crystal, symmetry, theory, mean atomic volume [Å³/atom]
HgAlSBr, No. 156, rVV10, 27.5